Calculated properties

- H interstitial in the interfacial region of amorphous SiO2 on the (010) surface of β-Ga2O3, 5.3 Å into the β-Ga2O3 from interface 2, bonded to 1 O at charge +1, bonded to 1 O at charge -1: DFT-HSE06 (remark: one site in one model; shallow levels aren't counted; the H stays a proton, with its electrons on the stack's own atoms) stable charge with the Fermi level at the VBM of β-Ga2O3 1 e, lowest-formation-energy charge state, EF at CBM of β-Ga2O3 -1 e